A large monolayer island on the (111) surface of Ni in Fm-3m (unreconstructed, Wulff shape at 0 K from the A step (close-packed, with a square microfacet), the B step (close-packed, with a triangular microfacet) and the open step along [11-2]) was studied in r2SCAN+rVV10 on rescaled PBEsol geometries (remark: this method missed its lab check), where its ratio of the island's greatest width to its least equals 1.15, its share of the island's perimeter (taken by the A step) equals 41 %, its share of the island's perimeter (taken by the B step) equals 59 % and its share of the island's perimeter (taken by the open step along [11-2]) equals 0.0 %.